{"formula": "NiCoO2", "sg": "P2/m", "case": "+1.2% (001) biaxial strain", "xc": "LDA", "distance from Co to its farthest first-shell neighbor [Å]": 2.064, "out-of-plane strain ε_⊥ for the (001) orientation [%]": -1.041}
{"formula": "NiCoGeSi", "sg": "Pmc2_1", "case": "under uniaxial strain of -4.5% in the [100] direction", "xc": "PBEsol", "distance from Co to its farthest first-shell neighbor [Å]": 2.379, "⟨ε_⊥⟩ [%]": 1.874}
{"formula": "NiCo3Si8", "sg": "Pmmm", "case": "under uniaxial strain of +1% in the [001] direction", "xc": "PBE", "distance from Co to its farthest first-shell neighbor [Å]": 2.339, "⟨ε_⊥⟩ [%]": -0.322}
{"formula": "Co3Ir3MoTa", "sg": "Amm2", "case": "-1.5% (010) biaxial strain", "xc": "PBEsol", "distance from Co to its farthest first-shell neighbor [Å]": 2.932, "out-of-plane strain ε_⊥ for the (010) orientation [%]": 1.223}
{"formula": "AgCoTe4", "sg": "P2/m", "case": "+0.75% (001) biaxial strain", "xc": "rev-vdW-DF2", "distance from Co to its farthest first-shell neighbor [Å]": 2.595, "out-of-plane strain ε_⊥ for the (001) orientation [%]": -0.526}
{"formula": "NiPtCoFe", "sg": "Pmmm", "case": "+2% (001) biaxial strain", "xc": "PBE", "distance from Co to its farthest first-shell neighbor [Å]": 2.635, "out-of-plane strain ε_⊥ for the (001) orientation [%]": -1.937}
{"formula": "NiPt2CoSi4", "sg": "Pm", "case": "under uniaxial strain of -3% in the [001] direction", "xc": "PBEsol", "distance from Co to its farthest first-shell neighbor [Å]": 2.419, "⟨ε_⊥⟩ [%]": 1.046}
{"formula": "Co2Fe", "sg": "C2/m", "case": "under uniaxial strain of -0.75% in the [001] direction", "xc": "PBEsol", "distance from Co to its farthest first-shell neighbor [Å]": 2.510, "⟨ε_⊥⟩ [%]": 0.217}
{"formula": "WMoCo2Al4", "sg": "Pmm2", "case": "+0.5% biaxial strain in the (001) plane", "xc": "PBE", "remark": "not the ground state", "distance from Co to its farthest first-shell neighbor [Å]": 2.935, "out-of-plane strain ε_⊥ for the (001) orientation [%]": -0.486}
{"formula": "Ni3CoSi4", "sg": "Pm", "case": "+3% (010) biaxial strain", "xc": "PBEsol", "distance from Co to its farthest first-shell neighbor [Å]": 2.369, "out-of-plane strain ε_⊥ for the (010) orientation [%]": -4.940}
{"formula": "SnCoH3", "sg": "Cmcm", "case": "under uniaxial strain of -1.5% in the [001] direction", "xc": "PBE+D3(BJ)", "distance from Co to its farthest first-shell neighbor [Å]": 1.630, "⟨ε_⊥⟩ [%]": 0.252}
{"formula": "CoB", "sg": "Pnma", "case": "under uniaxial strain of +2.4% in the [010] direction", "xc": "PBE", "distance from Co to its farthest first-shell neighbor [Å]": 2.165, "⟨ε_⊥⟩ [%]": -0.773}
{"formula": "Co7Fe", "sg": "Cmm2", "case": "under uniaxial strain of -2% in the [010] direction", "xc": "PBE", "distance from Co to its farthest first-shell neighbor [Å]": 2.513, "⟨ε_⊥⟩ [%]": 0.470}
{"formula": "PdCo5", "sg": "Amm2", "xc": "PBEsol", "distance from Co to its farthest first-shell neighbor [Å]": 2.597}
{"formula": "Al3CuCo2Ru2", "sg": "P2/m", "case": "-1.5% (001) biaxial strain", "xc": "PBE", "distance from Co to its farthest first-shell neighbor [Å]": 2.539, "out-of-plane strain ε_⊥ for the (001) orientation [%]": 1.785}
{"formula": "Ni3CoB2", "sg": "Fmm2", "xc": "PBE", "distance from Co to its farthest first-shell neighbor [Å]": 2.712}
{"formula": "Pd3Co5Si2Ge2", "sg": "Pmm2", "case": "pressurized to 3 GPa", "xc": "PBE", "distance from Co to its farthest first-shell neighbor [Å]": 2.808, "relative volume change [%]": -1.586}
{"formula": "Co3Fe", "sg": "Cmmm", "case": "-2.4% (001) biaxial strain", "xc": "PBEsol", "distance from Co to its farthest first-shell neighbor [Å]": 2.527, "out-of-plane strain ε_⊥ for the (001) orientation [%]": 1.991}
{"formula": "Ir2CoHfSi4", "sg": "Pm", "case": "+3% (001) biaxial strain", "xc": "PBEsol", "distance from Co to its farthest first-shell neighbor [Å]": 2.356, "out-of-plane strain ε_⊥ for the (001) orientation [%]": -3.313}
{"formula": "CoPd", "sg": "C2/m", "case": "-0.5% biaxial strain in the (100) plane", "xc": "PBE", "distance from Co to its farthest first-shell neighbor [Å]": 2.990, "out-of-plane strain ε_⊥ for the (100) orientation [%]": 0.381}
{"formula": "W2Rh3Co3", "sg": "Amm2", "case": "+2% uniaxial strain along [001]", "xc": "PBEsol", "distance from Co to its farthest first-shell neighbor [Å]": 2.788, "⟨ε_⊥⟩ [%]": -0.529}
{"formula": "Ru3Co5", "sg": "Pmm2", "case": "-1.5% biaxial strain in the (010) plane", "xc": "LDA", "distance from Co to its farthest first-shell neighbor [Å]": 2.600, "out-of-plane strain ε_⊥ for the (010) orientation [%]": 0.994}
{"formula": "Co4B3", "sg": "C2/c", "case": "+1% uniaxial strain along [100]", "xc": "PBEsol", "distance from Co to its farthest first-shell neighbor [Å]": 2.233, "⟨ε_⊥⟩ [%]": -0.372}
{"formula": "Fe6Co5Ni", "sg": "Cmmm", "xc": "r2SCAN", "distance from Co to its farthest first-shell neighbor [Å]": 2.467}